Calculated properties

Formula  Case  Theory  Remark  Hirshfeld charge on Cu in the product [e]
oxidative addition Cu(acac)(g) + H2(g) → CuH2(acac)(g)  acac: acetylacetonate  ωB97X-D3(BJ)  a species has a lower, rearranged form; a species is a high-lying triplet, not what would really form  0.53
bimolecular oxidative-addition reaction between CuI(g) and SiH2Cl2(g) producing CuH(SiHCl2)I(g)  -  ωB97X-D3(BJ)  a species has a lower, rearranged form; a species is a high-lying triplet, not what would really form  0.32